Computed values

| Formula | Symmetry | Theory | Remark | Directionally averaged hole effective mass (harmonic mean) [mₑ] |
|---|---|---|---|---|
| CsKSe | P4/nmm | r2SCAN meta-GGA | - | 1.740 |
| Mg3In2O6 | R3m | r2SCAN meta-GGA | doubtful | 2.453 |
| tetragonal NaSrN | I4mm | DFT-LDA | - | 0.622 |
| tetragonal Ga2InLuN4 | I-4 | r²SCAN+D3(BJ)-ATM | - | 1.541 |
| orthorhombic Ti2N2O | Cmc21 | r2SCAN meta-GGA | doubtful | 2.046 |
| orthorhombic ZrCdAg2Se2Te2 | Fmm2 | r2SCAN meta-GGA | - | 0.674 |
| cubic InScFr2I6 | Fm-3m | r2SCAN meta-GGA | - | 0.526 |
| tetragonal W2MgBaO8 | I-4m2 | r²SCAN+rVV10 | doubtful | 2.028 |